Calculated properties

- O vacancy near the interface of HfO₂/SiO₂ on the Si(110) substrate, 1.2 Å into the amorphous SiO2 from interface 1, the upper (110) face of Si against SiO2, at a site bonded to 2 Si, Fermi level at the VBM of Si, against O2 molecules: HISS (remark: one site in one model; not checked against measurements) formation energy of the +2 charge state 6.02 eV, formation energy of the -1 charge state 7.38 eV
- amorphous In-Zn oxide (In:Zn = 1:2), Zn atom (bonded to 4 O; 3.24 Å from the defect) at interstitial H (charge -1; as H on metal; nearest metals Zn at 1.6 Å, Zn at 1.7 Å, Zn at 3.2 Å, Zn at 3.2 Å and Zn at 3.2 Å): HSE06 on r2SCAN geometries (remark: such values missed their lab check; a learned potential made the glass; usually not the lowest form at this charge) zinc-67 quadrupolar coupling C_Q 30.0 MHz